We ran r2SCAN on an In atom (with a share of the trapped electrons; neighbours O at 2.04, 2.42 and 2.43 Å; H at 2.35 Å; nearest metal In at 2.82 Å; 2.22 Å from the defect) at an O vacancy holding one H (charge -1; as H on metal; the missing O was bonded to 1 In and 3 Zn; nearest metals Zn at 1.8 Å, Zn at 2.1 Å, In at 2.2 Å, Zn at 2.4 Å and Zn at 3.3 Å) in amorphous oxide of In and Zn in the atomic ratio 1:1 (remark: a learned potential made the glass; it may ionize in a larger cell; metals trap two of the electrons, and in HSE06 such forms are almost never as stable as charge +1) and found that its increase in s-electron count within the atomic sphere relative to the same atom without the defect is 0.21. When CHNH2* → CHNH* + H* on the Ni/Si-terminated NiSi(010) surface (lattice parameters b < a < c) is calculated with rev-vdW-DF2, the d_TS(N-H), breaking bond is 1.43 Å, the magnitude of the imaginary frequency at the transition state in the rigid-slab approximation is 1378 cm-1, the net Bader charge of the adsorbate at the transition state is -1.31 e and the ZPVE correction to the forward barrier height is -0.20 eV. We ran PBEsol on the band of the Si-Cl stretch of Cl bonded to Si (mixed with the motion of the slab's own bonds; one mode per cell) at the reacting site after the step HfCl4 → HfCl3* + Cl* on bare buckled-dimer Si(100)-p(2×2) surface (simulation cell of 1.2 nm²) (remark: the product may have lower forms) and found that its ⟨d⟩ of the stretching bonds is 2.078 Å. We ran HSE06 on ZnO (wurtzite), Li content 16.7% and In content 16.7% of cation sites (zero stress, one Zn32Li8In8O48 special quasirandom structure (SQS)) (remark: the same calculation in r2SCAN+rVV10 missed its lab check) and found that its ε_xx^∞ (x ⊥ c) is 3.72 and its electronic dielectric constant along [0001] is 3.78. We ran rev-vdW-DF2 on CH3CHO* dissociation to CH3CO* + H* on Si-terminated IrSi(011) (cell axes ordered b < a < c) (remark: not checked against measurements) and found that its reaction energy with each species adsorbed separately is -0.11 eV. We ran rev-vdW-DF2 on OBO adsorbed on the Rh(111) surface and found that its net Bader charge of the adsorbate is -0.56 e, its ΔΦ_ads at an area of 1.01 nm² per adsorbate is 0.29 eV and its maximum harmonic vibrational wavenumber of the adsorbate is 1773 cm-1. When La2Ni2Zn (#71) (r²SCAN geometry, a < b < c setting) is calculated with r2SCAN with spin–orbit coupling, the specific Sharvin conductance, (001) plane is 0.341 ×10¹⁵ S/m², the specific Sharvin conductance, (100) plane is 0.548 ×10¹⁵ S/m², the specific Sharvin conductance, (010) plane is 0.481 ×10¹⁵ S/m², the specific Sharvin conductance, (110) plane is 0.508 ×10¹⁵ S/m², the specific Sharvin conductance, (101) plane is 0.514 ×10¹⁵ S/m² and the specific Sharvin conductance, (011) plane is 0.459 ×10¹⁵ S/m². When an O atom (bonded to 1 In, 1 Ga and 1 Zn; 2.56 Å from the defect) at an O vacancy holding two H (charge +2; as one H on metal and a hydroxyl; the missing O was bonded to 1 In and 2 Ga; nearest metals Ga at 1.7 Å, In at 2.2 Å, Ga at 2.5 Å, Zn at 3.0 Å and Ga at 3.5 Å) in underdense amorphous InGaZnO4 of density 5.53 g/cm³ is calculated with HSE06 on r2SCAN geometries (remark: such values missed their lab check; a learned potential made the glass), the ¹⁷O NMR quadrupolar coupling parameter C_Q is 4.43 MHz. We ran DLPNO-CCSD(T)/CBS//B3LYP-D4 plus ωB97M-V/SMD solvation on OH⁻-mediated Si–N bond breaking in the Si(NH2)2F-NHSiH3 cluster model of silicon nitride in water (no further explicit waters, etchant at 1 mol/L, associative path) (remark: this method missed its lab check; with so few waters the separated reactants lie too high, so the etchant seems too reactive) and found that its free energy of the pre-reaction complex with respect to the isolated reactants at 25 °C is 0.3 kJ/mol, its Gibbs energy of activation Δ‡G for TS1 measured from the isolated reactants (formation of the Si-O bond, 25 °C) is 35.0 kJ/mol, its G_rel of the intermediate (adduct, 25 °C, separated reactants as reference) is -44.1 kJ/mol, its ΔG(separated reactants → TS2) for Si–N bond cleavage with transfer of hydrogen at 25 °C is 28.8 kJ/mol and its Gibbs energy ΔG of the post-reactive complex relative to the reactants at infinite separation (25 °C) is -54.2 kJ/mol. We ran transition-state theory on ωB97M-V//r2SCAN+rVV10 on HfCl4 adsorbed on a full inhibitor layer of aniline (bound by aniline + OH* → C6H6N* + H2O; 2.3 per nm²) on hydroxylated (-111) surface of monoclinic ZrO2, with 4.5 bridging OH groups per nm² (supercell area of 1.33 nm²) (remark: not checked against measurements; with estimated vibrations) and found that its activation energy of non-dissociative desorption at 250 °C (Arrhenius) is 1.89 eV, its lg(k_des/s⁻¹), molecular desorption, T = 150 °C is -5.3, its lg(k_des/s⁻¹), molecular desorption, T = 250 °C is -1.0 and its lg(k_des/s⁻¹), molecular desorption, T = 350 °C is 1.9. We ran RPBE//r2SCAN+rVV10 on the etch reaction HfF4(s) + Htfac(g) → HfF3(tfac)(g) + HF(g) (tfac = trifluoroacetylacetonate) of HfF4 (bulk) (C2/c) (remark: only r2SCAN+rVV10 has a lab check's verdict) and found that its overall reaction energy per atom removed is 0.65 eV. When an In atom (bonded to 5 O; 3.78 Å from the defect) at an O vacancy (charge +2; the missing O was bonded to 3 In and 1 Zn; nearest metals In at 2.3 Å, In at 2.3 Å, Zn at 2.6 Å, In at 2.6 Å and In at 3.7 Å) in amorphous In-Ga-Zn oxide (In:Ga:Zn = 5:1:3) is calculated with HSE06 on r2SCAN geometries (remark: such values missed their lab check, which had only other elements; a learned potential made the glass; the sign means little, as η is near 1), the indium-115 quadrupolar coupling C_Q is 131 MHz. When the Si adatom on Si/Ti-terminated C54 TiSi2(100) (ideal cut, with a the shortest axis and c the longest) is calculated with r2SCAN (remark: not checked against measurements; a lower path may exist; this ideal face wouldn't be stable in equilibrium; the path runs obliquely to this direction), the Vineyard attempt frequency across [0-11] is 33 THz and the abs(ν‡), imaginary mode at the transition state, across [0-11] is 1.9 THz. We ran r2SCAN+rVV10 on ZrCl4 adsorption on diamond(100)-(2 × 1) with both dimer atoms each bearing one H (molecularly adsorbed at 0.99 per nm²) and found that its min. nonbonded d(Zr···H), Zr in adsorbate, H in surface is 3.44 Å and its largest change in Zr-Cl bond length on adsorption is 0.005 Å. When the gas-phase protolysis Ir(acac)(cod) + N2H4 → Ir(NH2NH)(cod) + Hacac (Hacac: acetylacetone (enol), acac: acetylacetonate, cod: 1,5-cyclooctadiene) is calculated with r2SCAN-D4//ωB97X-D3(BJ) (remark: the same calculation in ωB97M-V missed its lab check on activation energies; the saddle lies below the separated products), the activation enthalpy ΔH‡ at 298 K for the singlet pathway from isolated reactants is 58.6 kJ/mol. When the reaction O-[C3H9Si]* + MoCl5 → O-MoCl4* + [C3H9Si]Cl at a full inhibitor layer of (dimethylamino)trimethylsilane (bound by SiMe3(NMe2) + H* → SiC3H9* + C2H7N; 3.9 per nm²) on amorphous Ta2O5 with 4.7 OH per nm² (1.27 nm² cell, gas at 10 Pa) is calculated with transition-state theory on optB88-vdW//r2SCAN+rVV10 (remark: not checked against measurements; a higher saddle may lie on the way; an unconfirmed saddle; one patch of a glass that a learned potential made; other bonds change too; the slab has a lower form; with estimated vibrations), the log10 of the net rate per site in s⁻¹ at 250 °C, for this reaction in the absence of competing ones is -22.8, the log10 of the net rate per site in s⁻¹ at 400 °C, for this reaction in the absence of competing ones is -17.7 and the log10 of the net rate per site in s⁻¹ at 550 °C, for this reaction in the absence of competing ones is -14.5.